First-principles data

compound  space group  system  method  work function [eV]
Sr4MgFe3O12 (strontium magnesium iron oxide)  #229  (110)-oriented surface, outermost layer half a layer of O, subsurface half a layer of O and Sr2MgFeO2  r²SCAN  5.71